DFT results

At the DFT-r2SCAN level, orthorhombic ZnBe2O3 (Imm2, #44) shows a formation enthalpy of -2.47 eV per atom.

At the DFT-PBEsol level, wurtzite FeN (10-10) (P6_3mc, #186) (spin-unpolarized) shows a work function Φ of 4.53 eV.

At the DFT-r2SCAN level, the (0001) surface of Sc3Os3BeGe2 (P-62m) shows a specific surface energy of 2.25 J/m2.

As measured, LiBr (NaCl type, Fm-3m) has a formation enthalpy of -83.9 kcal/mol (298 K). According to DFT-r2SCAN, hexagonal LiBr (P6_3/mmc, #194) has a formation enthalpy of -1.73 eV per atom.

According to DFT-r2SCAN, TaNbMn2Co4 (P4/mmm) has a magnetization M of 1.50 Bohr magnetons per atom.

According to r2SCAN+rVV10, trigonal MoOs3Al2 (P-3m1, #164) has a magnetization M of 0.00 Bohr magnetons per atom.

According to DFT-PBEsol, cubic Ir2HfGa (Fm-3m, #225) has a mean atomic volume of 15.5 A^3/atom.

At the DFT-r2SCAN level, the (010) surface of Pb2Re2O9 (P-1) shows a specific surface energy of 0.18 J/m2.